DFT results

crystal; case; theory; remark; Mayer bond index of the additional C–Si bond joining the two reactants; net Hirshfeld charge on the first reactant moiety [e]
the transition state of the gas-phase reaction Hf(CH3O)3Cp + cyclo[CH2SiH2CH2SiH2] → Hf(CH2SiH2CH2SiH2(cyclo[CHCHCHCHCH]))(CH3O)3; "singlet path; second reactant: a molecular model of a carbosilane ring of two Si; surface modeled: a low-k organosilicate"; ωB97X-D3(BJ); another of the model's groups binds in the highest saddle, which may lie too low; 0.27; -0.03